| Formula | Symmetry | System | Method | Result |
|---|---|---|---|---|
| Co3Ag3Sn2 | Pmm2 | (100) in-plane biaxial strain of +1% | PBE | longest distance from Sn to its first shell of neighbours 3.145 Å; strain normal to the (100) plane -0.976 % |
| SrLi4CTe | R3m | at 3 GPa | PBE | lattice constant a 4.150 Å; lattice constant c 23.57 Å; density 3.613 g/cm³; mean distance to the nearest neighbour 2.399 Å; shortest distance from Sr to its first shell of neighbours 2.694 Å; longest distance from Sr to its first shell of neighbours 3.383 Å |
| WMo3Te8 | Imm2 | uniaxially strained by +0.75% along [001] | rVV10 | lattice constant a 3.593 Å; lattice constant b 28.41 Å; lattice constant c 6.280 Å; density 7.734 g/cm³; mean distance to the nearest neighbour 2.766 Å; shortest distance from W to its first shell of neighbours 2.769 Å |
| LaAu3SiAl | P2/m | uniaxially strained by -4.5% along [100] | optB88-vdW | volume 19.9 Å³ per atom |